With DFT-PBEsol, we obtain for C3SiZr8 (space group R-3m) (P = 8 GPa) a mean atomic volume of 17.1 Å³/atom.